Calculated properties

Crystal & Space group & Theory & Reflectance at 450 nm [%] & Reflectance at 550 nm [%] & Reflectance at 633 nm [%] & Reflectance at 650 nm [%] \\
\hline
In$_3$Cu$_2$Ca & P6/mmm & r2SCAN meta-GGA & 61 & 62 & 62 & 62 \\
Sn$_4$Ni & Fddd & r2SCAN meta-GGA & 68 & 64 & 66 & 66 \\
VRh4Pt3 & I4/mmm & r2SCAN meta-GGA & 74 & 75 & 77 & 77 \\
Pt$_4$MgLa$_2$Si$_3$ & P$\bar{4}$m2 & r2SCAN meta-GGA & 43 & 43 & 48 & 48 \\
Ga$_3$PtBa$_2$ & Fmmm & r2SCAN meta-GGA & 37 & 60 & 63 & 63 \\
Ca3Pt4Si4 & Immm & r2SCAN meta-GGA & 51 & 55 & 56 & 56 \\
La3Ir2Ga4 & C2/m & r2SCAN meta-GGA & 49 & 49 & 53 & 54 \\
SrScBi2 & R-3m & r²SCAN+rVV10 & 33 & 35 & 37 & 37 \\
CoMnCrSi & F$\bar{4}$3m & r2SCAN meta-GGA & 53 & 47 & 44 & 44 \\
Ru$_2$Y$_2$CP$_2$ & C2/m & r2SCAN meta-GGA & 45 & 48 & 51 & 51 \\
GaZnCuRh & Pmmm & r2SCAN meta-GGA & 41 & 36 & 55 & 58 \\
Pd$_4$CaSb$_2$ & P4$_2$/mnm & r2SCAN meta-GGA & 49 & 55 & 59 & 61 \\